Simulation summary

Q: What does r2SCAN give for H substituting for O (site 5 of 8) in BaHf2O5 (C2/m) (1 in 30)?
A: The ΔE<sub>sub</sub> is 5.8 eV.

Task: estimate the HSE06 result for a neutral interstitial O atom in SnGe<sub>11</sub> (Pm) (24-atom supercell).
Answer: mean density of states in a window of roughly ±0.4 eV centred on E<sub>F</sub> 0.015 states/eV per atom

Q: What does r2SCAN+SOC give for the (010) surface of WRuCu2Al6 (Amm2) (4.3 Å film) (remark: doubtful)?
A: The mean density of states in a window of roughly ±0.2 eV centred on E<sub>F</sub> is 0.398 states/eV per atom.

Task: estimate the MS1 result for a neutral Ge antisite on the Si site in SnGe<sub>2</sub>Si<sub>3</sub>N<sub>8</sub> (R-3m) (28-atom supercell, elemental reference states) (remark: doubtful: it includes the strain energy of another functional's geometry).
Answer: E<sub>f</sub> 2.5 eV